Nb4Mo2C5 [C2/m], (131) surface; r²SCAN; surface energy γ 1.58 J m-2
RbBa<sub>2</sub>Al<sub>5</sub>Si<sub>3</sub>O<sub>16</sub>(100) slab [P1]; r²SCAN; surface energy γ 1.28 J m-2
Ba2CdTaO6 [Fm-3m], (331) surface; r²SCAN; surface energy γ 0.90 J m-2
Ba<sub>4</sub>PtSb<sub>2</sub>(103) slab [I-42d]; r2SCAN+rVV10 (remark: may be polar); surface energy γ 0.64 J m-2
In2TeSe2 [I41md], (101) surface; r2SCAN+rVV10; surface energy γ 0.52 J m-2
LuHf<sub>3</sub>C<sub>4</sub>(131) slab [Cmmm]; r²SCAN; surface energy γ 2.37 J m-2
Sr<sub>2</sub>CdBiAs(001) slab [Cmc2<sub>1</sub>]; r2SCAN+rVV10 (remark: may be polar); surface energy γ 0.66 J m-2
orthorhombic ditungsten carbide(101) slab; r²SCAN; surface energy γ 2.93 J m-2
MoB<sub>2</sub>S<sub>4</sub>(10-14) slab [P-6m2]; r2SCAN+rVV10 (remark: may be polar); surface energy γ 1.16 J m-2
CsCu<sub>2</sub>Br<sub>3</sub>(201) slab [Cmcm]; r2SCAN+rVV10; surface energy γ 0.25 J m-2
ZnSiAs2 [P-4m2], (112) surface; r2SCAN+rVV10; surface energy γ 0.85 J m-2
Li<sub>2</sub>BeSnTe<sub>4</sub>(230) slab [Pc]; r2SCAN+rVV10; surface energy γ 0.40 J m-2
Mo2CH [R-3m], (10-14) surface; r²SCAN; surface energy γ 2.06 J m-2
LaBN<sub>2</sub>(110) slab [Cmc2<sub>1</sub>]; r2SCAN+rVV10; surface energy γ 1.18 J m-2
MgGaAlSiN4 [I-4], (101) surface; r²SCAN; surface energy γ 2.82 J m-2
NaCu<sub>2</sub>Ga<sub>8</sub>(103) slab [I4/mmm]; r²SCAN; surface energy γ 0.84 J m-2
TaW(110) slab [P4/nmm]; r²SCAN; surface energy γ 3.08 J m-2
tristrontium tungstate(10-2) slab [P2<sub>1</sub>/c]; r²SCAN; surface energy γ 1.03 J m-2
Ho<sub>4</sub>Sb<sub>3</sub>(001) slab [I4/mmm], differently terminated; GGA-PBEsol; surface energy γ 0.80 J m-2
ZrZnAs<sub>2</sub>(10-10) slab [P3m1]; r²SCAN; surface energy γ 0.80 J m-2
InPb<sub>2</sub>Bi(11-23) slab [P-6m2]; r2SCAN+rVV10; surface energy γ 0.39 J m-2
pyrochlore samarium zirconate(331) slab; r²SCAN; surface energy γ 1.28 J m-2
HfTiO4 [P21/c], (010) surface; r²SCAN; surface energy γ 1.17 J m-2
Cs<sub>3</sub>GaSb<sub>2</sub>(110) slab [Immm]; r²SCAN; surface energy γ 0.11 J m-2